DFT results

MACE-MPA-0 (machine-learned potential) predicts that scheelite calcium tungstate (-1.5% [001] uniaxial strain) has an elastic strain energy of 0.828 meV/atom and a uniaxial stress σ (positive in tension) of -1.292 GPa.
DFT (r2SCAN) gives CuZn7 in Fmmm ((010) in-plane biaxial strain of -1.5%) a d_max from Zn to its first coordination shell of 2.819 Å and a strain perpendicular to the (010) plane of 1.835 %.
r2SCAN+rVV10 predicts that Sc2MgGeO5 in P3m1 has a heat of formation of -2.85 eV atom⁻¹.
r2SCANh+SOC gives CH3PbNO in Pnma a computed smallest valence-to-conduction band gap at the same k-point of 4.570 eV.